Calculated properties

At the HSE06+D3 level, In4Sb4SeS3 [Cm] shows a density of 4.839 g/cm³, a mean distance to the nearest neighbour of 2.628 Å, a lattice constant a of 13.24 Å, a lattice constant b of 8.000 Å, a lattice constant c of 8.497 Å and a β of the conventional cell of 121.2 °.
At the DFT-r2SCAN level, a boron dopant on a carbon site (B_C) (site 3 of 3) in Hf3Zr2C3N2 [Cm] (1 in 9) shows a density of states within about 0.4 eV of the Fermi level of 0.199 states/eV per atom.
According to sX-LDA, the (11-20) NaCd4P3 surface [R-3m] (10.8 Å film) has an ionization potential of 4.96 eV.
According to PET-MAD-S 1.6 (machine-learned potential), InGa4P4As [Cm] has a lowest optical phonon at the zone centre (negative if imaginary) of 67.80 cm⁻¹.
At the BEEF-vdW level, ZnIn5As5Sb [Fmm2] (far pair) (remark: doubtful: it includes the strain energy of another functional's geometry) shows an interaction energy of the pair (negative for attraction) of -0.099 eV.
At the DFT-r2SCAN level, Cd3Hg9S10Se2 [Pm] shows a volume of 26.6 Å³ per atom.
According to DFT (LDA), Cr substituting for Pt (site 2 of 2) in HfSnPt2Se8 [P2/m] (1 in 4) (remark: doubtful: the moment doesn't fit the electron count, so bands are partly filled on this k-mesh) has a net spin moment of the cell of 2.54 μB and a largest spin moment on one atom of 2.651 μB.
At the DFT-r2SCAN level, the (100) surface of UWC2 [Pnma] (11.2 Å film) shows a density of states within about 0.2 eV of the Fermi level of 1.030 states/eV per atom.